First-principles data

ordered Mg0.75Cd0.25B2 in No. 191 | r2SCAN+D4 (remark: doubtful: it includes the strain energy of another functional's geometry) | enthalpy of mixing ΔH_mix from the P6/mmm end members MgB2 and CdB2 12.53 meV/atom